Simulation summary

* AuAs (Cmcm): BEEF-vdW volume 23.0 Å³/atom
* ScHf3Ti2 (P-62m): r²SCAN volume 20.9 Å³/atom
* Hf2IrCu (Fm-3m): AM05 density of states within about 0.2 eV of the Fermi level 0.672 states/eV per atom, mean Fermi velocity 4.213 10⁵ m/s
* YLuV2O8 (I-4m2): PBEsol mean electron mass 1.10 m_e
* AgMg2GaSe4 (I-42m): revM11 calculated band gap 6.97 eV
* Li2O (P42/mnm), under biaxial strain of +2% in the (001) plane: HSE06+BSE binding energy of the lowest direct exciton 0.697 eV, energy of the lowest bright exciton 4.180 eV, refractive index at 589 nm with excitons 1.886; vs measured: unstrained Li2O (cubic, Fm-3m): refractive index 1.644 (at 589 nm, 298 K)
* MoCu2 (I4/mmm): PBEsol density of states within about 0.2 eV of the Fermi level 0.617 states/eV per atom, mean Fermi velocity 5.403 10⁵ m/s, shear modulus (Hill average) 72.51 GPa, Young's modulus (Hill average) 194.6 GPa, elastic constant C11 304.8 GPa, elastic constant C12 143.6 GPa
* Sr3Ag2Sn2P4 (P-3m1), using the Sr3Ag2Zn2P4 cell parameters: PET-OMat-S (machine-learned potential) lowest optical phonon at the zone centre (negative if imaginary) 36.64 cm⁻¹
* ordered Ge0.5Si0.5O2 (Cmmm), sheared by +4.5% between the [001] and [100] axes: PET-OMat-S+D3(BJ) (machine-learned potential) energy relative to the unstrained cell 11.67 meV/atom, shear stress 9.530 GPa
* Zr5Ru3 (P4/mmm), -0.75% uniaxial deformation along [110]: PBEsol volume 18.0 Å³/atom
* TiAu2Zn (P4/mmm): PBEsol elastic constant C13 141.4 GPa, elastic constant C33 174.1 GPa, elastic constant C44 78.57 GPa, Drude plasma energy (mean over directions) 6.255 eV, Drude plasma energy (in the basal plane) 6.699 eV, resistivity times mean free path, ρλ (mean over directions) 7.716 10⁻¹⁶ Ω m²
* Ba2RuGaO6 (Fm-3m): v2-sregTM (remark: not the ground state) net moment 0.30 μB/atom
* cubic Laves phase TiCo2, sheared by +1.8% between the [001] and [110] axes: PET-MAD-S 1.6 (machine-learned potential) (remark: without LO-TO splitting) top optical phonon 401 cm-1
* Sr3MgAg2 (P4/mmm): PET-MAD-S 1.6 (machine-learned potential) (remark: without LO-TO splitting) top optical phonon 164 cm-1
* CsSnTe2S (P1): rev-vdW-DF2 calculated band gap 0.70 eV
* CsCl-type CoGa, under uniaxial strain of +2% in the [001] direction, other dimensions fixed: LAK (remark: doubtful: the average over energy may be far from the value at the Fermi level itself, and can even change the other way) density of states within about 0.2 eV of the Fermi level 0.602 states/eV per atom, mean Fermi velocity 2.410 10⁵ m/s
* ZrW2O8 (P-3m1): N12 (remark: doubtful: it includes the strain energy of another functional's geometry) energy of formation -2.43 eV/atom
* TaVSi4 (Cm): PET-MAD-S 1.6 (machine-learned potential) (remark: without LO-TO splitting) top optical phonon 423 cm-1
* Ca2RuPt3 (R-3m): LDA (remark: doubtful: it includes the strain energy of another functional's geometry) energy of formation -0.71 eV/atom
* NaCl-type CdS, under biaxial strain of -0.5% in the (110) plane: rVV10 energy relative to the unstrained cell 0.416 meV/atom, mean in-plane stress, positive in tension -0.636 GPa
* ordered Sc0.5Ga0.5N (Cm), -2% uniaxial deformation along [010]: HSE06 (remark: without LO-TO splitting) top optical phonon 715 cm-1
* half-Heusler MnCoTe, -1.5% uniaxial deformation along [111]: PBEsol density of states within about 0.2 eV of the Fermi level 0.410 states/eV per atom, mean Fermi velocity 4.701 10⁵ m/s, spin polarisation near the Fermi level 100 %, largest spin moment on one atom 3.429 μB, energy relative to the unstrained cell 1.656 meV/atom, uniaxial stress, positive in tension -2.244 GPa
* GaSbTeO6 (P312): HSE06 energy of formation -1.02 eV/atom
* BaBS3 (P1): PBEsol energy of formation -1.13 eV/atom
* In2Al2N3P (Cm): HSE06 volume 15.0 Å³/atom
* NiPt (R-3m), +1.5% biaxial strain in the (10-10) plane: r²SCAN strain normal to the (10-10) plane -1.152 %
* ordered Ba0.5Sr0.5Pb2Te3 (C2/m), -3.6% uniaxial deformation along [010]: HSE06 (remark: doubtful: the k-points may have missed a band edge, or a crossing of bands) calculated band gap 1.85 eV
* Ti4BN3 (Pm-3m): HSE06 density of states within about 0.2 eV of the Fermi level 0.257 states/eV per atom
* Ti2Ru3PtAl2 (I-4m2): r²SCAN density 9.614 g/cm³, mean distance to the nearest neighbour 2.612 Å, lattice constant a 4.277 Å, lattice constant c 12.24 Å, mean distance from the Pt site to its 8 nearest neighbours 2.657 Å
* BaRhAs2 (R-3m): r2SCAN+SOC energy of formation -0.85 eV/atom
* MoPt4 (I4/m), -1% biaxial strain in the (001) plane: PET-OMat-S (machine-learned potential) (remark: without LO-TO splitting) top optical phonon 171 cm-1
* ordered Cs0.5Rb0.5SbS0.5Te1.5 (P1): r2SCAN+D3(BJ)-ATM mean electronic relative permittivity 6.111, long-wavelength refractive index (mean over directions) 2.472